| compound | system | method | result |
|---|---|---|---|
| hydroxylated (101) face of α-cristobalite (SiO2) bearing 4.9 Q³ silanols per nm² | etch step (*NH)SiF(CH3)2 + H2O(g) → *NH2 + SiF(CH3)2(OH)(g) (H2O breaking the last Si-N back bond), 1.63 nm² slab model | r2SCAN+rVV10 | change in the cell's outward dipole (after the step, with any gaseous product gone, from the surface before the step) -0.26 e Å |
| (111)-oriented germanium in which every top surface atom carries one H atom | etch step (*Ge)GeH2F + HCl(g) → *GeH + GeH2ClF(g) (HCl breaking the last Ge-Ge back bond), 1.25 nm² slab model | r2SCAN+rVV10 | change in the cell's outward dipole (at the transition state, from the surface before the step) -0.14 e Å; Hirshfeld charge of the reacting Cl atom (at the transition state) -0.23 e; Hirshfeld charge of the reacting H atom (at the transition state) -0.02 e; change in the cell's outward dipole (after the step, with any gaseous product gone, from the surface before the step) 0.09 e Å |